Simulation summary

melt-quenched amorphous Si0.65K0.25Ge0.1O1.63
functional: r2SCAN meta-GGA
remark: a learned potential made the glass
static dielectric constant: 5.60

amorphous Si50P30K20 oxide
functional: r2SCAN meta-GGA
remark: a learned potential made the glass
static dielectric constant: 5.09

melt-quenched amorphous lanthanum hafnium zirconium oxynitride (La0.78Hf0.14Zr0.08O1.171N0.293)
functional: r2SCAN meta-GGA
remark: a learned potential made the glass
static dielectric constant: 26.1

melt-quenched amorphous silicon aluminum oxynitride (Si0.91Al0.09O0.602N0.902)
functional: r2SCAN meta-GGA
remark: a learned potential made the glass
static dielectric constant: 7.33

amorphous Ge18Te50S32
functional: r2SCAN meta-GGA
remark: a learned potential made the glass
static dielectric constant: 15.4

amorphous Mg35Si30B27Al8 oxynitride with 20% N
functional: r2SCAN meta-GGA
remark: a learned potential made the glass
static dielectric constant: 6.29

melt-quenched amorphous silicon boron oxynitride (Si0.66B0.34O0.859N0.648)
functional: r2SCAN meta-GGA
remark: a learned potential made the glass
static dielectric constant: 5.62

melt-quenched amorphous silicon lanthanum boron oxynitride (Si0.65La0.3B0.05O1.443N0.255)
functional: r2SCAN meta-GGA
remark: a learned potential made the glass
static dielectric constant: 10.9